Task: estimate the PBE result for the (10-10) surface of SnSiC2 in P63mc (8.7 Å film).
Answer: mean distance to the nearest neighbour 1.931 Å, distance between the film's outermost nuclei 7.747 Å and shortest distance between two atoms 1.740 Å

Q: What does PBE+D3(BJ) give for a sheet of W2S3Se in Cm (1 layer)?
A: The mean distance to the nearest neighbour is 2.429 Å, the height between the outermost atoms is 3.309 Å, the lattice constant a is 3.190 Å and the lattice constant b is 5.520 Å.

Q: What does PBE give for a (010)-oriented surface of GeCSi6 in Cm (3.7 Å thick)?
A: The mean distance to the nearest neighbour is 2.068 Å, the distance between the film's outermost nuclei is 3.218 Å and the shortest distance between two atoms is 1.821 Å.

Q: What does PBEsol give for the (11-20) surface of KMo2AgC2 in P-6m2 (9.3 Å film)?
A: The mean distance to the nearest neighbour is 2.205 Å, the distance between the film's outermost nuclei is 9.405 Å and the shortest distance between two atoms is 1.881 Å.